Computed values

compound; symmetry; system; theory; net moment [μB per atom]
monoclinic IrBa3O6; No. 12; -2.4% biaxial strain in the (010) plane; vdW-DF-cx; 0.29